Calculated properties

Formula & Symmetry & Theory & Result \\
\hline
ordered K0.5Na0.5SbS2 & P2/c & r2SCAN+rVV10 & magnetic moment 0.00 μB per atom \\
Rb2HfI6 & I4/m & r2SCAN+rVV10 & magnetic moment 0.00 μB per atom \\
Na5As2H & Cmc2_1 & HSE06 & calculated minimum direct energy gap 1.02 eV \\
SnHPO3·H2O & P1 & r2SCAN+rVV10 & volume per atom 11.4 Å³ per atom \\
HfNI & R-3m & HSE06+D3 & calculated minimum direct energy gap 3.05 eV; density 8.97 g/cm³; decomposition energy (negative if stable) -102 meV atom⁻¹ \\
CrTe2Cl & Cmcm & r2SCAN+rVV10 & magnetic moment 0.00 μB per atom \\
Ca3PN & R-3 & optB88-vdW & density 2.43 g/cm³ \\
TlOH & P2_1 & r2SCAN+rVV10 & pressure dependence of the mean index of refraction d⟨n⟩/dP 104.95 10⁻³ per GPa; maximum M_2 (longitudinal acoustic mode) 958.72 10⁻¹⁵ s³/kg; maximum n⁷p²/(ρv) for Brillouin scattering 4637.9 10⁻⁹ m² s/kg \\
Tl2La2SnTe5 & Cm & r2SCAN+rVV10 & density 6.63 g/cm³; decomposition energy (negative if stable) 17 meV atom⁻¹; energy of cohesion 4.01 eV/atom \\
KCd4As3 & P4/mmm & r2SCAN & density 5.57 g/cm³; decomposition energy (negative if stable) 30 meV atom⁻¹; energy of cohesion 2.04 eV/atom \\
Sr8Al12O21Te2 & Pm & r2SCAN & calculated Kane energy E_P of the lowest direct interband transition 0.73 eV \\
NaTl(IO3)2 & R3 & r2SCANh & formation energy -0.70 eV/atom \\